Computed values

bare W(110), reaction SiH3* → SiH2* + H* (further dissociation; following SiH4 → SiH3* + H*; the grafted Si is bonded to three W of the surface), 1.13 nm² cell by r²SCAN+rVV10 => ZPE correction to the barrier -0.05 eV, ZPE contribution to the reaction energy ΔE -0.01 eV
uncovered (110) face of molybdenum, adsorbed product of the step TiCl3* → TiCl2* + Cl* (earlier: TiCl4 dissociates at its bond to Cl), coverage = 0.89/nm2 by r²SCAN on r²SCAN+rVV10 geometries (remark: the product may have lower forms) => adsorbate-modified work function 4.12 eV
In-Zn-O in the amorphous phase (In:Zn at. ratio 1:5), H atom (neighbours Zn at 1.66 Å (which has 3 O), Zn at 1.73 Å (3 O); nearest O at 2.65 and 2.75 Å) at an O vacancy holding one H (charge -1; as H on metal; the missing O was bonded to 1 In and 3 Zn; nearest metals Zn at 1.8 Å, Zn at 2.2 Å, In at 2.3 Å, Zn at 2.5 Å and Zn at 3.1 Å) by HSE06 on r²SCAN geometries (remark: such values missed their lab check, which had only other elements; a learned potential made the glass; it may ionize in a larger cell; metals trap two of the electrons, and in HSE06 such forms are almost never as stable as charge +1) => ²H quadrupole coupling constant C_Q 0.071 MHz, EFG asymmetry parameter η 0.20
hydroxylated m-ZrO$_2$($\bar{1}$11) at a bridging OH coverage of 4.5 nm⁻², Zr atom (in C6H18N3O3Zr; bonded to 3 N, and to 2 O of the surface) of the adsorbed product of the step O-Zr(NMe2)3* + O3 → O-Zr(NMe2)2(NMeCH2-OOOH)* (earlier: Zr(NMe2)4 binds at O-H and loses NMe2 as HNMe2), coverage = 0.75/nm2 by HSE06 ΔSCF on r²SCAN+rVV10 geometries (remark: not checked against measurements; the product may have lower forms; less sure for a transition metal in a compound) => core-level Zr 3d5/2 binding-energy shift (relative to Zr bonded to 4 N in gaseous Zr(NMe2)4) 0.19 eV
amorphous In-Ga oxide (In:Ga = 1:2), In atom (bonded to 5 O; 3.28 Å from the defect) at an O vacancy holding two H (charge 0; as two H on metals; the missing O was bonded to 4 Ga; nearest metals Ga at 1.6 Å, Ga at 2.1 Å, Ga at 2.3 Å, Ga at 2.3 Å and Ga at 3.2 Å) by HSE06 on r²SCAN geometries (remark: such values missed their lab check, which had only other elements; a learned potential made the glass) => C_Q(¹¹⁵In) 163 MHz
the gas-phase dissociative electron attachment e⁻ + AlH(OEt) → AlH⁻ + OEt by ωB97M-V//ωB97X-D3(BJ) (remark: not checked against measurements; a structure keeps a stray imaginary mode) => thermochemical threshold at 0 K 3.16 eV
single Rh atom on free-standing monolayer 1H-MoS$_2$ with a single Mo vacancy, at its final position after adsorption by r²SCAN+rVV10 (remark: this method missed its lab check) => out-of-plane distance from the centre plane of the sheet 2.35 Å
clean (0001) facet of Ru, reaction Ru(chd)(CO)3 → C9H7O3Ru* + H* (by C-H scission; Ru(chd)(CO)3 = tricarbonyl(1,3-cyclohexadiene)ruthenium) at a full inhibitor layer of butanethiol (bound by BuSH → C4H9S* + ½ H2; 5.7 per nm²), less one molecule per cell,, A = 1.57 nm², P = 10 Pa by transition-state theory on r²SCAN+rVV10 (remark: not checked against measurements; a product has no bond to the surface, and might desorb; an unconfirmed saddle; assumes that the H is carried off; with estimated vibrations) => log10 of the site-normalized net reaction rate in s⁻¹ at 150 °C, with competing channels neglected -12.8, log10 of the site-normalized net reaction rate in s⁻¹ at 250 °C, with competing channels neglected -11.1, log10 of the site-normalized net reaction rate in s⁻¹ at 350 °C, with competing channels neglected -9.9